PET-OMat-S (machine-learned potential) run on Hg4SSeTe2 [P3m1] finished: ΔHf = -0.13 eV per atom
DFT (PBE) run on rhombohedral Cr2Se3 [R-3] finished: ΔHf = -0.53 eV per atom; vs observed: Cr2Se3 (γ): formation enthalpy -246.7 kJ/mol (298 K)